DFT results

rhombohedral B₅As₂P₃ in R3m
functional: r2SCAN
lowest q = 0 optical phonon frequency ν_opt (minus sign if imaginary): 121.1 cm⁻¹
average high-frequency dielectric constant: 8.970
zero-frequency electronic refractive index (directional average): 2.995
optical anisotropy Δn (n_e − n_o): 0.011

tetragonal TaNb₅Co₂ in I4/mmm
functional: PBEsol
lowest q = 0 optical phonon frequency ν_opt (minus sign if imaginary): 43.28 cm⁻¹